DFT (PBEsol) gives CsCl-type RbBr [Pm-3m] a weighted surface energy of the Wulff shape of 0.17 J/m^2, a flatness of the minimum-surface-energy crystal shape of 1, an elongation of the crystal's equilibrium form of 1, a Wulff shape sphericity Ψ of 0.96 and a ΔEf (5 nm particle) of -1.671 eV/atom.
DFT (r2SCAN) gives N4 Na1 Ti3 [R-3m, #166] a weighted surface energy of the Wulff shape of 1.15 J/m^2, a flatness of the minimum-surface-energy crystal shape of 1.19, an elongation of the crystal's equilibrium form of 1, a Wulff shape sphericity Ψ of 0.84 and a ΔEf (5 nm particle) of -1.494 eV/atom.
DFT (r2SCAN) predicts that Y3Pd20Ge6 [Fm-3m] has a weighted surface energy of the Wulff shape of 1.26 J/m^2, a flatness of the minimum-surface-energy crystal shape of 1, an elongation of the crystal's equilibrium form of 1, a Wulff shape sphericity Ψ of 0.92 and a ΔEf (5 nm particle) of -0.509 eV/atom.
DFT (r2SCAN) predicts that Fe1 Pd2 [P-3m1, #164] has a weighted surface energy of the Wulff shape of 1.48 J/m^2, a relative area of the most exposed facet family in the Wulff construction of 42 %, a flatness of the minimum-surface-energy crystal shape of 1.27, an elongation of the crystal's equilibrium form of 1, a Wulff shape sphericity Ψ of 0.90 and a ΔEf (5 nm particle) of 0.065 eV/atom.
r2SCAN+rVV10 predicts that O4 Te2 Th3 [I4/mmm, #139] has a weighted surface energy of the Wulff shape of 0.47 J/m^2, a relative area of the most exposed facet family in the Wulff construction of 74 %, a flatness of the minimum-surface-energy crystal shape of 5.44, an elongation of the crystal's equilibrium form of 1, a Wulff shape sphericity Ψ of 0.59 and a ΔEf (5 nm particle) of -3.242 eV/atom.
DFT (r2SCAN) gives CrB-type titanium monoboride a weighted surface energy of the Wulff shape of 2.65 J/m^2, a relative area of the most exposed facet family in the Wulff construction of 49 %, a flatness of the minimum-surface-energy crystal shape of 1.3, an elongation of the crystal's equilibrium form of 1.03, a Wulff shape sphericity Ψ of 0.89 and a ΔEf (5 nm particle) of -0.652 eV/atom.
DFT (r2SCAN) gives Hf2 Hg1 [I4/mmm, #139] a weighted surface energy of the Wulff shape of 1.73 J/m^2, a relative area of the most exposed facet family in the Wulff construction of 34 %, a flatness of the minimum-surface-energy crystal shape of 1.15, an elongation of the crystal's equilibrium form of 1, a Wulff shape sphericity Ψ of 0.96 and a ΔEf (5 nm particle) of 0.123 eV/atom.
r2SCAN+U gives scheelite-type CaMoO4 [I41/a] a weighted surface energy of the Wulff shape of 0.64 J/m^2, a relative area of the most exposed facet family in the Wulff construction of 40 %, a flatness of the minimum-surface-energy crystal shape of 1.17, an elongation of the crystal's equilibrium form of 1, a Wulff shape sphericity Ψ of 0.94 and a ΔEf (5 nm particle) of -2.596 eV/atom.
r2SCAN+rVV10 predicts that ZrSiTe [P4/nmm] has a weighted surface energy of the Wulff shape of 0.55 J/m^2, a relative area of the most exposed facet family in the Wulff construction of 71 %, a flatness of the minimum-surface-energy crystal shape of 5.01, an elongation of the crystal's equilibrium form of 1, a Wulff shape sphericity Ψ of 0.62 and a ΔEf (5 nm particle) of -0.770 eV/atom.
DFT (r2SCAN) predicts that K1 N18 Sc2 Si6 W6 [C2/m, #12] has a weighted surface energy of the Wulff shape of 0.31 J/m^2 and a relative area of the most exposed facet family in the Wulff construction of 91 %.
r2SCAN+rVV10 predicts that Se3 Si1 Tl2 [P-1, #2] has a weighted surface energy of the Wulff shape of 0.24 J/m^2, a relative area of the most exposed facet family in the Wulff construction of 25 %, a flatness of the minimum-surface-energy crystal shape of 1.59, an elongation of the crystal's equilibrium form of 1.3, a Wulff shape sphericity Ψ of 0.82 and a ΔEf (5 nm particle) of -0.486 eV/atom.
DFT (r2SCAN) gives Na1 O3 Pu1 [Pnma, #62] a weighted surface energy of the Wulff shape of 0.79 J/m^2, a flatness of the minimum-surface-energy crystal shape of 1, an elongation of the crystal's equilibrium form of 1.03, a Wulff shape sphericity Ψ of 0.92 and a ΔEf (5 nm particle) of -2.646 eV/atom.